Within GW (G0W0 from r2SCAN), Pt substituting for Ge in α-cristobalite GeO2 (P41212) (1 in 8) is found to have a calculated gap between the highest occupied and lowest unoccupied levels of 2.606 eV.
A neutral Zn vacancy (site 2 of 4) in Zn6S5Te (R3) (24-atom cell) was studied in HSE06 hybrid DFT, where its calculated gap between the highest occupied and lowest unoccupied levels equals 0.000 eV.
Within DFT-LDA, an Au substitutional on Zn (Au$_\text{Zn}$) in AgCuZnSnTe$_4$ (#82) (1 of 5 replaced) is found to have a calculated gap between the highest occupied and lowest unoccupied levels of 0.000 eV.
A neutral O-site vacancy (V$_\text{O}$) (site 3 of 7) in Gd$_2$CuS$_2$Te$_2$O$_{14}$ (#2) (calculated in a cell of 42 atoms) was studied in DD-RSH-CAM, where its calculated gap between the highest occupied and lowest unoccupied levels equals 6.030 eV, its net magnetic moment of the simulation cell (spin only) equals 30 Bohr magnetons and its max. atomic spin moment m$_s$ equals 6.984 Bohr magnetons.
Within DFT-LDA, a Cl substitutional on Se (Cl$_\text{Se}$) (site 2 of 2) in Pb$_2$SSe (#47) (1 of 6 replaced) is found to have a calculated gap between the highest occupied and lowest unoccupied levels of 0.000 eV.
Within HSE06 hybrid DFT, an In substitutional on Sn (In$_\text{Sn}$) (site 1 of 5) in Sn$_5$Ge$_5$Si$_6$ (#1) (1 of 10 replaced) is found to have a calculated gap between the highest occupied and lowest unoccupied levels of 0.000 eV.
Within DFT (PBEsol), neutral interstitial P (P$_\text{i}$) in In$_7$GaP$_7$Sb (#8) (calculated in a cell of 32 atoms) is found to have a calculated gap between the highest occupied and lowest unoccupied levels of 0.000 eV.
Within DFT (PBEsol), a Pd substitutional on Mg (Pd$_\text{Mg}$) (3-fold site) in Mg$_3$BN$_3$ (#194) (1 of 24 replaced) is found to have a calculated gap between the highest occupied and lowest unoccupied levels of 0.000 eV.
Within BEEF-vdW, neutral Ga on the Al site (Ga$_\text{Al}$) (next to 4 Al, 4 Ga and 4 Nb) in Nb$_2$Ga$_3$Al$_3$ (#115) (calculated in a cell of 32 atoms) is found to have a calculated gap between the highest occupied and lowest unoccupied levels of 0.000 eV.
A neutral N-site vacancy (V$_\text{N}$) (next to 3 Y and 1 Zn) in Y$_6$ZnGeN$_8$ (#111) (calculated in a cell of 32 atoms) was studied in r2SCAN+D3(BJ)-ATM (remark: doubtful: the cell isn't fully relaxed), where its calculated gap between the highest occupied and lowest unoccupied levels equals 0.000 eV.
Within r2SCAN meta-GGA, a neutral Ge-site vacancy (V$_\text{Ge}$) (site 3 of 6) in Ge$_3$Si$_2$ (#44) (calculated in a cell of 30 atoms) is found to have a calculated gap between the highest occupied and lowest unoccupied levels of 0.000 eV.
Within DFT (PBEsol), Cd$_3$Zn$_2$S$_2$Te$_3$ (#8) is found to have a calculated gap between the highest occupied and lowest unoccupied levels of 0.000 eV.